Calculated properties

At the DFT (r2SCAN) level, MgCo6As3P (P-6m2) shows an average partial charge on magnesium by Bader partitioning of 1.67 e, an average partial charge on cobalt by Bader partitioning of 0.13 e, an average partial charge on arsenic by Bader partitioning of -0.63 e and an average partial charge on phosphorus by Bader partitioning of -0.55 e.